1. C2H6 adsorbed on fluorinated monoclinic HfO2(001), with 7.6 bridging F per nm², coverage 0.95 per nm², intact: r2SCAN+rVV10 (remark: one of several forms of this termination; the surface is metastable, as it has a lower form) shortest bond from adsorbate H to surface Hf 2.45 Å, largest change in C-H bond length on adsorption 0.008 Å, largest change in C-C bond length on adsorption -0.002 Å